Simulation summary

According to r²SCAN+rVV10 with HSE06 band edges, Au on Mo's site in 2H-MoSe2 (space group P63/mmc) (remark: spin-orbit coupling matters here, and is left out; less sure for a partly filled d or f shell) has an E(+/0) - E_VBM of 0.25 eV, a donor ionization energy (+/0) of 1.14 eV, an acceptor ionization energy (0/−) of 0.73 eV and an E_CBM - E(0/−) of 0.67 eV. At the r2SCAN level, Zn2SnO4 (P4122) doped to 1.5×10²¹ cm⁻³ with Ta on the Zn sublattice (6.25% of sites) (periodic array of neutral dopants, site beside 6 O, at the undoped r2SCAN lattice, site symmetry 1, no spin-orbit coupling) (remark: not checked against measurements; its carriers are neither clearly free nor bound) shows a shift on doping of the fourth-lowest level into which the valence band edge splits (majority spin) of 0.000 eV and a spectral weight of the fourth-lowest level into which the valence band edge splits (majority spin) of 32 %. At the PBEsol ΔSCF on r²SCAN+rVV10 geometries level, an O atom (bonded to C, and to Si of the surface) of intact adsorbed acetic acid on adsorbate-free Si(111) (2×2) surface with adatoms and rest atoms (coverage 0.65 per nm²) (remark: the real surface's full reconstruction is left out; at best metastable, as a reacted form is lower; a bond of the surface opens) shows an O 1s BE (vs. E_vac of the adsorbate-free surface, one-point calibration to experiment) of 536.26 eV. At the r²SCAN+rVV10 level, the reaction N-H* + ScCp3 → N-Sc(C5H5)2* + CpH (first ligand exchange) on β-Si3N4(0001) (NH2: 6.0/nm², NH: 6.0/nm²) (1.50 nm² cell) (remark: not checked against measurements) shows a net energy change from isolated reactants to isolated products of 0.11 eV, an overall reaction energy at the most favourable site found (isolated reactants → isolated products) of 0.03 eV, a ΔE (separated reactants → adsorbed products, before desorption) of -0.27 eV and a gaseous product desorption energy of 0.38 eV. According to PBEsol ΔSCF on r²SCAN+rVV10 geometries, a surface Co atom (bonded to 9 Co, and to W of the adsorbate; 0.1 Å below the adsorbate-free surface's top heavy atom) beside reacted WOCl4 (split into Cl3OW (on Co) and Cl (on Co)) on bare Co(0001) (coverage 1.19 per nm²) (remark: its lab check passed, but had no case like this; other products may be lower; about the mean of a spin-split line) has a Co 2p3/2 CLS relative to the substrate component of 0.16 eV. At the LAK on r²SCAN geometries level, an In atom (bonded to 5 O and 1 H; to 5 O without the defect; 1.96 Å from the defect) at an O vacancy holding one H (charge -1; as H on metal; the missing O was bonded to 1 In and 2 Zn; nearest metals Zn at 1.8 Å, In at 1.9 Å, Zn at 1.9 Å, In at 3.1 Å and Ga at 3.5 Å) in In-Ga-Zn oxide (amorphous, 3:1:2 metal atomic ratio) (remark: such values missed their lab check, which had only other elements; a learned potential made the glass; it may ionize in a larger cell; metals trap two of the electrons, and in HSE06 such forms are almost never as stable as charge +1) shows a ¹¹⁵In nuclear quadrupole coupling constant (C_Q) of 127 MHz. At the HSE06 ΔSCF on r²SCAN geometries level, an O atom (neighbours Ga at 1.82 Å (which has 4 O), Zn at 1.90 Å (4 O), In at 2.21 Å (6 O), In at 2.63 Å (6 O)) in In-Ga-Zn oxide (amorphous, 2:1:3 metal atomic ratio) (defect-free, quenched sample 3) (remark: not checked against measurements; a learned potential made the glass) shows an O 1s chemical shift in binding energy, referenced to the average of all O sites in the defect-free film of 0.25 eV. According to HSE06, N replacing O (NO) in rhombohedral lanthanum aluminate (net spin 2 μB at charge +1 and 1 μB at charge 0) (remark: one charge is never the lowest (negative U); the spin is unsure; such energies were too low in their lab check) has an Eem^vert (e⁻ capture, initial q = +1) of 3.12 eV, an E_abs for electron photoemission to the conduction band from q = 0 (vertical) of 5.16 eV, an Eem for hole capture at q = 0 (vertical, if radiative) of 0.30 eV and a vertical photoionization energy for hole emission from charge state +1 of 2.34 eV.